crystal, space group, case, theory, remark, typical distance from Ni to the nearest Ni [Å], typical distance from Ni to the nearest Al [Å], typical distance from Al to the nearest Al [Å]
Al3Ni, Pnma, "randomly distributed Al vacancies, 6.2 per 100 lattice sites, or 8% of the Al sites", GGA-PBEsol, "the lattice partly rebuilt itself on relaxing; a cell changed shape, which a film might not allow; not fully relaxed", 3.95, 2.36, 2.65